## orthorhombic Hf7AlC2N2 (Pmm2)
LDA results
electronic DOS in a window of about ±0.4 eV centered on the Fermi energy: 0.499 states/eV per atom

## orthorhombic Ta4Co3Ir3Al6 (Fmm2), Fmm2 ordering, 75% unlike pairs
optB88-vdW results
electronic DOS in a window of about ±0.4 eV centered on the Fermi energy: 0.854 states/eV per atom
DOS spin polarization near EF: -3.50 %
highest spin magnetic moment among all atomic sites: 0.720 Bohr magnetons